First-principles data

the study of doping limits (r2SCAN, against HSE06's band edges) gives strontium gallium nitride (Sr3Ga2N4) (Pnna) an upper limit of the Fermi level under n-type doping, measured down from the CBM of -0.01 eV, a VBM-referenced Fermi energy at the hole-doping limit of 1.00 eV and a lesser of the p-type doping limit above EV and the n-type doping limit below EC of -0.01 eV.
the study of doping limits (r2SCAN+rVV10, against HSE06's band edges) predicts that lithium strontium phosphide (Li4SrP2) (R-3m) has an upper limit of the Fermi level under n-type doping, measured down from the CBM of -0.62 eV, a VBM-referenced Fermi energy at the hole-doping limit of -0.30 eV and a lesser of the p-type doping limit above EV and the n-type doping limit below EC of -0.62 eV.
the study of doping limits (r2SCAN+rVV10, against HSE06's band edges) predicts that Rb3OI (P63/mmc) has an upper limit of the Fermi level under n-type doping, measured down from the CBM of -0.48 eV and a VBM-referenced Fermi energy at the hole-doping limit of -0.07 eV.
the study of doping limits (r2SCAN+rVV10, against HSE06's band edges) predicts that sodium indium sulfide (NaInS2) (R-3m) has an upper limit of the Fermi level under n-type doping, measured down from the CBM of 0.14 eV and a VBM-referenced Fermi energy at the hole-doping limit of 0.50 eV.